## Sn-for-Ga substitution near the interface of a-SiO2 capping a-InGaZnO4 (model 2), 4-coordinated site (all O) in amorphous InGaZnO4, 3.5 Å away from interface 1
HISS results
remark: one site in one model; shallow levels aren't counted
stable charge state q for any E_F in the a-InGaZnO4 gap: 1 e